First-principles data

hydroxylated anatase TiO2 (001) facet with 4.7 singly coordinated OH groups per nm², surface O atom (bonded to H and Ti, and to Ti of the adsorbate; 0.4 Å above the adsorbate-free surface's top heavy atom) beside the adsorbed product of the step O-H* + TiCl4 → O-TiCl3* + HCl, θ = 0.78 nm⁻² by r2SCAN ΔSCF on r2SCAN+rVV10 geometries (remark: its lab check passed, but had no case like this; the real surface's full reconstruction is left out; the product may have lower forms) => core-level O 1s binding energy (from the vacuum level of the adsorbate-free surface, calibrated to one measured line) 537.62 eV, core-level O 1s binding-energy shift (relative to the substrate's own line) 1.97 eV, initial-state part of the O 1s shift (relative to the substrate's own line) 0.64 eV, final-state (screening) part of the O 1s shift (relative to the substrate's own line) 1.33 eV
amorphous Ga2O3, Ga atom (neighbours O at 1.82, 1.83, 1.84 and 1.96 Å; nearest metal Ga at 2.79 Å; 2.94 Å from the defect) at interstitial H (charge 0; as unbonded H; nearest metals Ga at 2.4 Å, Ga at 2.7 Å, Ga at 2.8 Å, Ga at 2.9 Å and Ga at 3.0 Å) by r²SCAN (remark: a learned potential made the glass; this method's Ga and In couplings were 30 to 70% too small in two measured radicals; the isotropic part lacks core polarization; this form is never the stable one in HSE06) => isotropic ⁶⁹Ga hyperfine coupling -13.9 MHz, principal ⁶⁹Ga hyperfine value (smallest in size) -13.6 MHz, principal ⁶⁹Ga hyperfine value (middle in size) -13.8 MHz, principal ⁶⁹Ga hyperfine value (largest in size) -14.2 MHz
aqueous reaction H2O2 + H14Si9 (SMILES [SiH2]1[SiH]2[SiH2][SiH]3[SiH2][SiH]1[SiH2][SiH]3[SiH2]2) → H2O + H14OSi9 (SMILES O[Si]12[SiH2][SiH]3[SiH2][SiH]([SiH2][SiH]1[SiH2]3)[SiH2]2), in pure water, 1 M undissociated molecules, continuum solvation only by ωB97M-V/SMD//B3LYP-D4 (remark: checked against only a few measurements) => Gibbs energy of reaction at 25 °C -394.5 kJ/mol, electronic energy of reaction -411.3 kJ/mol
Si(111):H with one H per top Si, etch step (*Si)SiF3 + H2O(g) → *SiH + SiF3(OH)(g) (H2O breaking the last Si-Si back bond), 1.15 nm² surface cell by RPBE//r2SCAN+rVV10 (remark: not checked against measurements) => adsorption energy before reaction (negative if bound) 0.04 eV, reaction energy (from the separated reactants to the separated products) -0.91 eV, reaction energy (from the separated reactants to the adsorbed products, before desorption) -0.81 eV, desorption energy of the gaseous product -0.10 eV
rutile GeO2 (P42/mnm), Cu on Ge's site, charge -1, spin 1, about D2h symmetry, nucleus: O with 3 Ge at 1.87 to 1.91 Å, 4.43 Å from the atom with the most spin, mean of 8 alike by r2SCAN on HSE06 geometries => quadrupole coupling eQVzz/h of ¹⁷O 7.95 MHz, net spin on the atom (in its Voronoi cell) 0.008 electrons
gas-phase oxidative addition MoCp2 + SiH4 → MoH(SiH3)Cp2 by transition-state theory with Eckart tunneling on PBE0-D3(BJ)//ωB97X-D3(BJ) (remark: the same calculation in ωB97M-V missed its lab check on rates; spin-contaminated; needs a change of spin, so may be far slower; may be far slower at low pressure) => log10 of the rate constant in cm³ molecule⁻¹ s⁻¹ (100 °C, singlet path, high-pressure limit) -17.7, log10 of the rate constant in cm³ molecule⁻¹ s⁻¹ (200 °C, singlet path, high-pressure limit) -16.7, log10 of the rate constant in cm³ molecule⁻¹ s⁻¹ (300 °C, singlet path, high-pressure limit) -16.0, log10 of the rate constant in cm³ molecule⁻¹ s⁻¹ (400 °C, singlet path, high-pressure limit) -15.5
a-InGaZnO4 cooled at a rate of 270 × 10¹² K/s, O atom (neighbours Ga at 1.82 Å (which has 4 O), In at 2.10 Å (5 O), In at 2.45 Å (6 O)), defect-free, quenched sample 4, rearranged to a lower-energy structure, broadened by 1 eV, energy axis aligned to the experimental ZnO peak by LAK with a full core hole on r2SCAN geometries (remark: such values missed their lab check; a learned potential made the glass) => onset of the O K-edge absorption (where the cross-section reaches 0.25 Mb) 531.17 eV, centroid of the O K-edge absorption (over 528 to 548 eV) 538.29 eV, peak energy of the O K-edge absorption (1st of 3 peaks) 533.3 eV, peak energy of the O K-edge absorption (2nd of 3 peaks) 536.5 eV, peak energy of the O K-edge absorption (3rd of 3 peaks) 538.4 eV
MoSi2 (I4/mmm), Ru on Mo's site by r²SCAN (remark: not checked against measurements) => formation energy relative to that of Ru's most stable site (extreme Mo-rich limit, where a native defect costs no energy) 0.55 eV, formation energy relative to that of Ru's most stable site (extreme Si-rich limit, where a native defect costs no energy) 0.00 eV, formation energy relative to that of Ru's most stable site (chemical potentials midway between their two extremes) 0.00 eV
gaseous NiCl2(SMe2) by ωB97M-V//PBE0-D3(BJ) => energy of the broken-symmetry singlet relative to the triplet 44.6 kJ/mol
CoSi2 (Fm-3m), Mg migration by the vacancy mechanism, on Si's site, paired with a vacancy of Si, rich limits set by the pure elements or spontaneous vacancies, ignoring other compounds by r²SCAN (remark: this method missed its lab check; an upper bound; diffusion in real samples may be far faster) => activation energy of diffusion with equilibrium vacancies (Co-rich) 3.33 eV, activation energy of diffusion with equilibrium vacancies (Si-rich) 3.94 eV
amorphous In-Zn-O with In:Zn = 5:1, O atom (of a hydroxyl; neighbours In at 2.19 Å (which has 6 O), Zn at 2.24 Å (4 O), In at 2.27 Å (6 O); H at 0.991 Å; 0.99 Å from the defect) at interstitial H (charge -1; as a hydroxyl; nearest metals Zn at 2.1 Å, In at 2.5 Å, In at 2.5 Å, In at 2.6 Å and In at 3.2 Å) by r2SCAN ΔSCF (remark: a learned potential made the glass; it may ionize in a larger cell; metals trap two of the electrons, and in HSE06 such forms are almost never as stable as charge +1; without the cell's charged background, about 0.2 eV higher per unit of positive charge) => core-level O 1s binding-energy shift (relative to its element's mean in the defect-free film) 1.52 eV
gas-phase ion-pair formation e⁻ + SiH2(OMe)2 → SiH2(OMe)⁺ + OCH3⁻ + e⁻ by CCSD(T)//ωB97X-D3(BJ) (remark: not checked against measurements) => thermochemical threshold energy at 0 K 10.54 eV
180° domain wall on the (21-30) plane in wurtzite ZnO, at +5% biaxial strain transverse to the polar axis, IDB* domain wall, kink-to-kink distance 2½ cells, step carried by the kinks already present by r2SCAN+rVV10 => mean bond length of Zn (inside a domain) 2.003 Å, mean bond length of Zn (at the wall) 2.009 Å, mean bond length of Zn (at the moving wall's transition state) 2.014 Å
wurtzite AlN (P63mc), interstitial As, charge -1, no free-carrier scattering, averaged over directions by HSE06 (partly with r2SCAN force constants) + T-matrix and Boltzmann transport (remark: the same calculation in r2SCAN missed its lab check on dopants that give free carriers; the defect's scattering is probably a little low; rough, as a distortion around the defect is nearly unstable) => threshold defect concentration (lowering the lattice thermal conductivity at 300 K by 10%) 9.9e+17 cm⁻³, threshold defect concentration (lowering the lattice thermal conductivity at 300 K by 50%) 1.8e+19 cm⁻³
reaction Rh(cod)* → Rh* + cod* on Rh(111), cod: 1,5-cyclooctadiene by optB88-vdW//rev-vdW-DF2 (remark: this method puts whole depositions too far uphill) => reaction energy (each species adsorbed separately) 1.02 eV
OH-terminated amorphous SiO2 (4.1 OH nm⁻²), reaction O-[C5H15N2Si]* + Hf(NMe2)4 → O-Hf(NMe2)3* + [C5H15N2Si]NMe2 (Hf(NMe2)4 = tetrakis(dimethylamido)hafnium) at a full inhibitor layer of tris(dimethylamino)(methyl)silane (bound by SiMe(NMe2)3 + H* → SiC5H15N2* + C2H7N; 1.4 per nm²), 1.45 nm² supercell, gas pressure 10 Pa by transition-state theory on optB88-vdW//r2SCAN+rVV10 (remark: not checked against measurements; from a constrained structure, not a true saddle; one patch of a glass that a learned potential made; the separated products may be too high; the slab has a lower form; the true top may be higher; with estimated vibrations) => log10 of the net rate per site in s⁻¹, ignoring competing reactions (150 °C) -12.7, log10 of the net rate per site in s⁻¹, ignoring competing reactions (250 °C) -11.4, log10 of the net rate per site in s⁻¹, ignoring competing reactions (350 °C) -10.5